With r²SCAN+SOC, we obtain for Ge₂C₃ [R3̄m] a harmonic mean of the directional hole effective masses of 0.288 m_e. With DFT-PBEsol, we obtain for NdFeO₃ [Pm3̄m] (pressurized to 5 GPa) (remark: not the ground state) a density of states within about 0.2 eV of the Fermi energy of 1.660 states/eV per atom, a near-EF spin polarization of 57.65 % and a highest spin moment of any atom of 3.001 μB. In experiments on NdFeO3 (orthorhombic perovskite, Pnma) at ambient pressure, the ordered moment is 4.6 μB (for Fe, neutron diffraction). Calculations on PbGe₂SiO₈ [Pmmm] (lattice fixed to that of SnGe₂SiO₈) with hybrid DFT (HSE06) yield a calculated lowest direct band-gap energy E_dir of 2.295 eV. With DFT (r2SCAN), we obtain for C15 ZrZn₂ [Fd3̄m] a lowest zone-center optical phonon frequency (negative if imaginary) of 106.9 cm-1. Calculations on LaAlTe3 [P3m1] with PBE+D3(BJ) (remark: without LO-TO splitting) yield a highest optical phonon frequency at Γ of 352 cm-1. With DFT-PBEsol, we obtain for YSc2Ga3N6 [C2] (on the lattice of YSc2Al3N6) an effective mass of electrons of 0.44 m_e. With MACE-MPA-0+D3(BJ) (machine-learned potential), we obtain for LiNbO₃ [C2/m] ((001) biaxial strain, ε = -1%) an E_strained − E_unstrained of 1.839 meV atom⁻¹ and an average in-plane stress (tensile positive) of -2.501 GPa. With PET-OMAD-S (machine-learned potential), we obtain for Sn2Si4C5Ge [Pm] a bulk modulus of 146 GPa. Calculations on Ta₂O₅ [C2/m] ((100) biaxial strain, ε = +2%) with optB86b-vdW yield an effective mass of electrons of 0.71 m_e. Calculations on Sr₂CaCr₆O₁₂ [P6̄] with DFT (r2SCAN) yield a magnetization M of 0.86 Bohr magnetons per atom. Calculations on VReSe₄ [P6̄m2] (pressurized to 3 GPa) with rev-vdW-DF2 yield a lattice parameter a of 3.265 Å, a unit cell dimension c of 12.05 Å, a crystal density of 8.253 g/cm^3, a mean nearest-neighbour distance of 2.494 Å, a shortest V nearest-neighbour distance of 2.460 Å and a largest V–ligand distance in the first coordination shell of 2.460 Å. With PET-MAD-S 1.6+D3(BJ) (machine-learned potential), we obtain for SnPI [Cm] a lowest zone-center optical phonon frequency (negative if imaginary) of 25.51 cm-1.